| crystal | space group | case | functional | median phonon mean free path for heat conduction [nm] | median speed of heat-carrying phonons [km s⁻¹] | τ_median of heat-conducting phonons [ps] |
|---|---|---|---|---|---|---|
| NbP2S6 | P1, no. 1 | absolute temperature 300 K | r2SCAN+rVV10 | 45 | 2.6 | 15 |
| Ba2FeScO5 | P2_1/m, no. 11 | absolute temperature 300 K | r2SCAN+U | 19 | 2.7 | 7.0 |
| Sr3Te2Se | P-3m1, no. 164 | absolute temperature 300 K | r2SCAN+rVV10 | 27 | 1.8 | 14 |
| Sr3IrO6 | R-3, no. 148 | absolute temperature 600 K | r2SCAN meta-GGA | 31 | 2.5 | 12 |
| LaGaOSe2 | Pca2_1, no. 29 | absolute temperature 600 K | r2SCAN meta-GGA | 15 | 2.0 | 8.2 |
| ZnGeAs2 | P-4m2, no. 115 | absolute temperature 600 K | r2SCAN meta-GGA | 85 | 2.6 | 33 |
| Ca2PtN2 | I4/mmm, no. 139 | absolute temperature 300 K | r2SCAN meta-GGA | 59 | 2.6 | 24 |
| SrGd2O4 | Fd-3m | at 600 K | r2SCAN meta-GGA | 64 | 2.6 | 21 |
| Mg2BN2Br | C2/c, no. 15 | absolute temperature 300 K | r2SCAN meta-GGA | 8.4 | 2.7 | 4.4 |
| WC-type MoN | - | absolute temperature 600 K | r2SCAN meta-GGA | 9.1 | 4.2 | 2.2 |
| W2SeS3 | P-6m2, no. 187 | absolute temperature 600 K | r2SCAN+rVV10 | 150 | 2.8 | 33 |
| Nb5Ge3 | I4/mcm | at 300 K | r2SCAN meta-GGA | 49 | 3.1 | 17 |
| GaAl(BO3)2 | R-3, no. 148 | absolute temperature 600 K | r2SCAN meta-GGA | 19 | 4.9 | 3.4 |
| AuScS2 | R-3m, no. 166 | absolute temperature 300 K | r2SCAN meta-GGA | 28 | 2.2 | 20 |
| Zr3AlC2 MAX phase | P63/mmc | at 300 K | r2SCAN meta-GGA | 54 | 3.9 | 13 |
| CdZn3O4 | Pmn21 | at 300 K | r2SCAN meta-GGA | 68 | 2.2 | 29 |
| MgHfIrAl | F-43m, no. 216 | absolute temperature 300 K | r2SCAN meta-GGA | 35 | 2.3 | 16 |
| Ca2TaWO6 | P2_1/c, no. 14 | absolute temperature 600 K | r2SCAN+U | 15 | 3.1 | 4.4 |
| BaCoTeO6 | C2, no. 5 | absolute temperature 300 K | r2SCAN+U | 26 | 2.7 | 11 |
| CaSc2O4 | Fd-3m, no. 227 | absolute temperature 600 K | r2SCAN meta-GGA | 27 | 4.1 | 4.7 |
| Ba2PtTiO6 | Fm-3m, no. 225 | absolute temperature 600 K | r2SCAN meta-GGA | 18 | 3.2 | 4.6 |
| pyrochlore La2Sn2O7 | - | absolute temperature 300 K | r2SCAN meta-GGA | 130 | 3.3 | 28 |
| pseudowollastonite-type BaGeO3 | C2/c, no. 15 | absolute temperature 600 K | r2SCAN meta-GGA | 18 | 2.3 | 5.3 |
| δ-Ni2Al3 | - | absolute temperature 600 K | r2SCAN meta-GGA | 22 | 4.1 | 4.6 |